Simulation summary

* α-In2Se3-type In2Te3 bilayer with AcBbA BcCaB stacking and the fourfold-coordinated cations of both layers next to the interface, site letters run upward through the stack, cations lowercase and anions uppercase: rev-vdW-DF2 with spin-orbit coupling (remark: not checked against measurements; a layer's own planes slip at some shifts, so it may keep its form only by symmetry) ΔV (electrostatic potential averaged over atomic sites, top layer − bottom layer) -42.7 mV